Computed values

* [Fe(C6H5N3)2(H2O)4]³⁺ in aqueous solution, octahedral, sextet, ligand bound by 2 ring N, protonated at ring N ×2; ligand, in any protonation state: benzotriazole: B3LYP-D4/C-PCM with no outer waters shortest bond length from Fe to the ligand's ring N 2.069 Å, longest bond length from Fe to the ligand's ring N 2.079 Å, shortest iron–water bond length 2.058 Å, longest Fe–O(aqua) distance 2.070 Å